Computed values

dried amorphous SiO2 surface with strained, exposed Si and a free OH density of 1.4 nm⁻², C atom (in C5H9O2; bonded to 3 H and C; one of 3 alike) of reacted tBuCOOH (split into C5H9O2 (on Si) and H (on O)), coverage 0.69 per nm² | PBEsol ΔSCF on r2SCAN+rVV10 geometries (remark: its lab check passed, but had no case like this; one small patch, and a learned potential made the glass; the surface is metastable, as it has a lower form; other products may be lower) | C 1s core ionization energy (relative to the vacuum level of the surface with no adsorbate, calibrated using one experimental peak) 290.70 eV